First-principles data

orthorhombic ScHfNi (001) (space group Pnma), 7.6 Å film | PET-OMat-S (machine-learned potential) | surface energy 1.5 J/m²
monoclinic Sc$_6$Te$_2$Se (space group C2/m) | HSE06 (remark: doubtful: it includes the strain energy of another functional's geometry) | energy of formation -1.0 eV per atom
monoclinic GeSi$_{13}$ (space group Cm), neutral native Ge interstitial, 28-atom cell | WC | theoretical widest gap near the Fermi level 0.375 eV | theoretical gap between filled and empty levels 0.000 eV
rhombohedral KNaHg$_2$Br$_6$ (11-20) (space group R-3), 7.1 Å film | r²SCAN | mean distance to the nearest neighbour 2.693 Å | distance between the film's outermost nuclei 6.358 Å | shortest distance between two atoms 2.510 Å
monoclinic Zn$_2$SiF$_8$ (space group C2/m) | PET-MAD-S 1.6+D3(BJ) (machine-learned potential) | volume 11 Å³ per atom
Rb2NaCuF6 (space group Fm-3m), Cd substituting for Cu, 1 in 4 | DD-r2SCANH | theoretical widest gap near the Fermi level 4.241 eV | theoretical gap between filled and empty levels 0.000 eV | net spin moment of the cell 5 μB | largest spin moment on one atom 1.348 μB
orthorhombic LaPtGe$_2$ (001) (space group Cmcm), 11.0 Å film | HSE06 | theoretical band gap 0.0 eV
CaS2C2O6F6 (space group R-3) | r2SCAN+D3(BJ) | mean electron mass 0.86 electron masses
tetragonal CaIrAl$_4$Si$_2$ (space group P4/mmm), Ni substituting for Si, 1 in 8 | HSE06 | substitution energy -0.5 eV
tetragonal Rb$_2$ZrCl$_4$Br$_2$ (space group I4/m), In substituting for Zr, 1 in 4 | r²SCAN | largest spin moment on one atom 0.119 μB
trigonal CdAl$_2$SnO$_6$ (space group P-3m1), neutral O vacancy defect (next to 3 Al), 30-atom cell | PBEsol0 | theoretical widest gap near the Fermi level 1.230 eV | theoretical gap between filled and empty levels 1.230 eV
Cu4Al3 (space group R-3), neutral Cu-on-Al antisite, 28-atom cell, Al-rich | PBEsol | defect formation energy 0.3 eV
tetragonal In$_2$AlAsSb$_2$ (100) (space group I-4m2), 8.8 Å film | PBEsol+D3(BJ) | electron affinity 3.8 eV
NaSr2LaS4 (space group P2/m), neutral Na-on-La antisite, 32-atom cell | MN15 | theoretical gap between filled and empty levels 0.000 eV
tetragonal ZrPdIn$_5$ (space group P4/mmm), Ni substituting for Pd, 16.7% Ni | HSE06 | density of states within about 0.4 eV of the Fermi level 0.398 states/eV per atom
tetragonal Sc$_2$TaNbGe$_2$ (space group P-4m2) | PBEsol (remark: doubtful: the cell is unstable against strain in DFT) | elastic constant C11 119.8 GPa | elastic constant C12 174.5 GPa | elastic constant C13 73.76 GPa | elastic constant C33 249.0 GPa | elastic constant C44 65.68 GPa